compound  symmetry  system  functional  result
ZrWSn₂Se₄S₄  C2/m  1/1 SL  revPBE  DOS within ~0.4 eV of E_F 0.431 states/eV per atom
Hf₃Zr₃O₂  P321  1/1 SL  SevenNet-l3i5 (machine-learned potential)  mean atomic volume 17.9 Å3/atom